DFT results

When the (0001) surface of Hf4C3As in P63/mmc is calculated with r2SCAN, the work function is 5.6 eV.

When the (210) surface of TiRhGe in Pnma is calculated with r2SCAN, the work function is 4.6 eV.

When the (10-13) NbZrN₂ surface in P6₃/mmc, No. 194 is calculated with r2SCAN, the work function is 3.0 eV.

When the (03-1) Au₁₃Pt₂ surface in P-1, No. 2 is calculated with r2SCAN, the work function is 5.3 eV.

When the (111) Ga₂TcHf₂ surface in P4/mbm, No. 127 is calculated with r2SCAN, the work function is 4.2 eV.

We ran r2SCAN on the (10-14) Fe₉Zr₂Th surface in R-3m, No. 166 and found that its work function is 3.5 eV.

When the (01-13) Ga₃Fe₂Mn₄ surface in P-3m1, No. 164 is calculated with r2SCAN, the work function is 4.5 eV.

We ran r2SCAN on the (110) surface of B2 ScRu in Pm-3m and found that its work function is 4.1 eV.

We ran r2SCAN on the (201) Ni₃Co₂Th surface in Cmmm, No. 65 and found that its work function is 4.0 eV.

When the (010) surface of Ti3C2N in Immm is calculated with PBEsol, the work function is 3.8 eV.

When the (02-21) Al₃Ca₂Si surface in R-3m, No. 166 is calculated with r2SCAN, the work function is 3.5 eV.

When the (20-23) alpha-Hf surface is calculated with r2SCAN+rVV10, the work function is 3.9 eV. In the lab, Hf (P63/mmc) shows a work function of 3.53 eV (thermal work function, thermionic).

When the (010) ZrSc₄N₅ surface in Immm, No. 71 is calculated with r2SCAN, the work function is 2.4 eV.

When the (010) surface of SrCaSi3 in Cmcm is calculated with LDA, the work function is 2.4 eV.

When the (100) Nb₃Sb₂Te₅ surface in I-43m, No. 217 is calculated with r2SCAN+rVV10, the work function is 4.8 eV.

When the (10-12) Rh₂Y surface in P6₃/mmc, No. 194 is calculated with r2SCAN+rVV10, the work function is 3.5 eV.

We ran r2SCAN on the (010) In₂K₃Te₄ surface in Pnnm, No. 58 and found that its work function is 2.5 eV.

When the (101) surface of Fe5Ir in Cmmm is calculated with r2SCAN, the work function is 4.0 eV.

We ran r2SCAN on the (221) surface of YNiRh2B in P4/mmm (no spin) and found that its work function is 3.9 eV.

We ran r2SCAN on the (132) Ru₂CeCP surface in Cmcm, No. 63 and found that its work function is 3.5 eV.

When the (001) CuZr₃O surface in Cmcm, No. 63 is calculated with r2SCAN+rVV10, the work function is 3.1 eV.

We ran r2SCAN on the (111) Co₇Ti₂ surface in Fmmm, No. 69 and found that its work function is 3.8 eV.

We ran r2SCAN on the (20-1) Ga₃CuEr₃ surface in C2/m, No. 12 and found that its work function is 3.2 eV.

We ran r2SCAN on the (211) L21 InPd₂Sc surface and found that its work function is 3.8 eV.

We ran r2SCAN+rVV10 on the (102) surface of Sc4AuGa3 in P4/mmm and found that its work function is 3.8 eV.

When the (110) CdCo₃N surface in Pm-3m, No. 221 is calculated with r2SCAN, the work function is 4.5 eV.

When the (0001) Hf₃CaN₄ surface in P6₃/mmc, No. 194 is calculated with PBEsol, the work function is 3.1 eV.

When the (211) B2 ZnGd surface is calculated with r2SCAN, the work function is 3.2 eV.

When the (010) Ti₄MgN₅ surface in Immm, No. 71 is calculated with r2SCAN, the work function is 2.8 eV.

We ran r2SCAN+rVV10 on the (301) CuSbS surface in Pnma, No. 62 and found that its work function is 4.8 eV.

We ran r2SCAN on the (011) AlNi₂Nd₂ surface in Immm, No. 71 (spin-restricted) and found that its work function is 2.6 eV.

We ran r2SCAN+rVV10 on the (001) Be₃Ni₄Ge surface in P4/mmm, No. 123 (spin-restricted) and found that its work function is 4.7 eV.